## V_N near the Al2SiO5/GaN(0001) interface, GaN (000-1) N-face against Al2SiO5, interface 2, 0.8 Å into GaN, site bonded to 3 Ga + 1 Si
HISS results
remark: one site in one model; a metastable level in HSE06; includes a wider rearrangement of the stack; the same calculation in HSE06 missed its lab check
+3/+2 trap level above the GaN valence band edge: 1.17 eV
+2/+1 trap level above the GaN valence band edge: 1.08 eV
+1/0 trap level above the GaN valence band edge: 3.88 eV

## cubic Y2O3 (space group Ia-3, no. 206), Ge–Hf complex (Ge_Y–Hf_Y), charge -1, spin 1/2, on the Y site with 6 O at a mean 2.28 Å and the Y site with 6 O at a mean 2.28 Å, about C1 symmetry, nucleus: O with 1 Ge at 1.95 Å and 3 Y at 2.26 to 2.37 Å, 1.95 Å from the atom with the most spin
hybrid DFT (HSE06) results
¹⁷O isotropic hyperfine coupling constant: -5.23 MHz
electron–nuclear dipolar coupling constant T for ¹⁷O (A∥ = A_iso + 2T): -6.78 MHz
¹⁷O CQ: -2.80 MHz
EFG asymmetry parameter η: 0.18
Voronoi atomic spin population ρ: 0.052 electrons
integrated s spin density inside the atomic PAW sphere: 0.001 electrons

## dried amorphous SiO2, with strained, exposed Si and 1.4 free OH per nm², surface Si atom (bonded to 4 O, and to C of the adsorbate; 1.4 Å below the adsorbate-free surface's top heavy atom) beside intact adsorbed (benzene)(1,3-cyclohexadiene)ruthenium, coverage 0.69 per nm²
r2SCAN+rVV10 results
remark: one small patch, and a learned potential made the glass; the surface is metastable, as it has a lower form
d_min(Si–O): 1.72 Å
length of the longest silicon–oxygen bond: 1.76 Å
Si–C bond length to the adsorbate: 1.93 Å

## a-InGaZnO (In:Ga:Zn = 3:2:1), O atom (neighbours In at 2.05 Å (which has 4 O), In at 2.11 Å (6 O), In at 2.28 Å (6 O)), pristine structure from quench run 5, 1 eV line broadening, absolute energy scale set by the measured peak of ZnO
LAK with a full core hole on r2SCAN geometries results
remark: not checked against measurements; a learned potential made the glass
maximum cross-section σ_max of the 1st of 3 O K-edge absorption peaks: 1.29 Mb
O K-edge XAS intensity at the top of peak 2 of 3 (as a cross section): 0.58 Mb
oxygen K-edge X-ray absorption cross section at peak 3 of 3: 0.62 Mb

## Cl:Si0.5Ge0.5(100)-(2×1) with both atoms of every dimer singly Cl-terminated, O atom (bonded to O, and to Si of the surface; O-O 1.51 Å, O-surface Si 1.76 Å) of intact adsorbed O2, areal coverage of 0.82 per square nanometer
r2SCAN on r2SCAN+rVV10 geometries results
remark: one random arrangement of the alloy; at best metastable, as a reacted form is lower; a bond of the surface opens
net Bader charge of the oxygen atom in the ground state: -0.78 e

## amorphous ternary oxide containing indium and zinc in a mole ratio of 1 to 2, O atom (bonded to 2 In and 2 Zn; 2.81 Å from the defect) at an O vacancy (charge +2; the missing O was bonded to 3 Zn; nearest metals Zn at 2.1 Å, Zn at 2.2 Å, Zn at 2.8 Å, Zn at 2.8 Å and Zn at 3.2 Å)
DFT (r2SCAN) results
remark: such values missed their lab check; a learned potential made the glass
electric quadrupole coupling constant C_Q of the O-17 nucleus: 5.07 MHz
EFG asymmetry parameter η: 0.77

## m-ZrO2, Y substituting for Zr (Y_Zr), charge 0, spin 1/2, about C1 symmetry, nucleus: O with 3 Zr at 2.05 to 2.16 Å, 2.7 Å from the atom with the most spin
hybrid DFT (HSE06) results
remark: a lower, rearranged state exists
¹⁷O A-tensor eigenvalue of smallest magnitude: 1.63 MHz
principal component of A(¹⁷O) with the second-largest magnitude: 2.03 MHz
largest-magnitude principal value of the ¹⁷O hyperfine tensor: -11.5 MHz
A_iso^core(¹⁷O): 3.62 MHz

## a-InGaZnO (In:Ga:Zn = 3:1:1), O atom (neighbours Zn at 1.94 Å (which has 4 O), In at 2.13 Å (4 O), In at 2.13 Å (5 O); 3.48 Å from the defect) at an O vacancy holding one H (charge 0; as H on metal; the missing O was bonded to 2 In and 1 Zn; nearest metals In at 1.9 Å, Zn at 2.0 Å, In at 2.5 Å, Ga at 3.3 Å and In at 3.5 Å)
DFT (r2SCAN) results
remark: a learned potential made the glass; it may ionize in a larger cell; this form is never the stable one in HSE06
local s spin magnetization inside the PAW sphere: 0.003 electrons
l = 1 projected spin population in the atom's PAW augmentation sphere: 0.035 electrons

## a shorted capacitor of wurtzite Al0.75Y0.25N (0001) between Zr-ended ZrN(111) electrodes, 8 cation planes thick, ordered alloy with zigzag chains of the rarer cation, rock-salt ZrN strained to fit the film, abrupt single-domain model, planes counted from the interface that the polarization points away from
r2SCAN+rVV10 results
remark: not checked against measurements
out-of-plane component of the cation–anion relative polar displacement for cation layer 1: 0.73 Å
out-of-plane component of the cation–anion relative polar displacement for cation layer 2: 0.62 Å
out-of-plane component of the cation–anion relative polar displacement for cation layer 3: 0.60 Å
out-of-plane component of the cation–anion relative polar displacement for cation layer 4: 0.60 Å
out-of-plane component of the cation–anion relative polar displacement for cation layer 5: 0.60 Å
out-of-plane component of the cation–anion relative polar displacement for cation layer 6: 0.61 Å

## amorphous InGaZnO4 surface with 6.9 OH groups per nm², band of the O-H stretch of weakly hydrogen-bonded OH bonded to Ga and In (one mode per cell) at the reacting site before the step O-Si(SiCl3)Cl2* + H2O → O-Si(SiCl3)Cl(OH)* + HCl (earlier: Si2Cl6 binds at O-H and loses Cl as HCl; SiCl3 = trichlorosilyl), 1.2 nm² supercell
r2SCAN+rVV10 results
remark: one small patch, and a learned potential made the glass
mean internuclear distance r of the bonds taking part in the stretch: 0.967 Å
longitudinal Cartesian force constant between the bonded atoms: 47.2 eV/Å²
H···Cl hydrogen bond distance: 2.52 Å

## ordered Mg0.75Cd0.25Te (space group P-43m, no. 215), Sb substituting for Cd (Sb_Cd), chemically ordered alloy
hybrid DFT (HSE06) results
remark: spin-orbit coupling matters here, and is left out; the host's gap may be too narrow
(+1/0) defect level above the top of the valence band: 1.69 eV
(+1/0) defect level below the bottom of the conduction band: 1.07 eV
(0/-1) defect level above the top of the valence band: 2.12 eV
(0/-1) defect level below the bottom of the conduction band: 0.64 eV

## Ta2AlC (space group P6_3/mmc, no. 194), Os substituting for C (Os_C)
PBEsol on r2SCAN geometries results
remark: not checked against measurements; the whole cell distorts, so it may depend on the cell's size
heat of solution of osmium (references: bulk Os, diamond-phase carbon): 6.03 eV

## the reaction cyclo[C(CH2)CHCHCHCH]* + O* → cyclo[C(CH)CHCHCHCH]* + OH* on Ir(100)
rev-vdW-DF2 results
C-H bond length in the transition state (breaking bond): 1.56 Å
transition-state H–O distance for the bond being formed: 1.12 Å
magnitude of the imaginary vibrational wavenumber at the saddle point, slab kept rigid: 903 cm^-1
q_ads(TS), net Bader charge: -0.77 e
E_ZPE(TS) − E_ZPE(IS): -0.16 eV

## vacuum-separated HfO2 (001) slab containing 2 cation planes and constructed from the non-centrosymmetric orthorhombic structure (space group Pca2_1), polarization along c, H2O adsorbed on both sides, 2 per side per 26 Å² surface cell
one-shot HSE06 on r2SCAN+rVV10 orbitals and geometries results
remark: not checked against measurements; it may have no barrier to the lower form; sensitive to the arrangement of H; only metastable; the k-mesh can miss a band edge
ionization energy I at the face with positive polarization charge: 6.13 eV
ionisation potential at the negatively polarised face: 6.52 eV
P+ surface electron affinity: 0.71 eV
electron affinity (negative polarization face): 1.10 eV
calculated band gap (counting any surface states): 5.43 eV

## sulfur at the coincidence-lattice interface of molybdenum (110) with the tantalum-terminated (0001) face of WC-type TaN, Γ = 1/1.05 atoms/nm², 15:14 interface supercell, twisted by 0.4°, TaN lattice strained 1.4% and -0.7%
DFT (PBEsol) results
remark: not checked against measurements; an idealized interface, with no sites tried inside the TaN
segregation energy at the preferred site with respect to the substitutional position in bulk Mo (negative = exothermic): -0.55 eV

## Si(111), with one H on each top Si atom, etch step (*Si)SiF3 + F(g) → *Si• + SiF4(g) (F• breaking the last Si-Si back bond), 1.15 nm² cell
HSE06-D3(BJ)//r2SCAN+rVV10 results
remark: not checked against measurements
reaction energy from the separated reactants to the separated products: -3.50 eV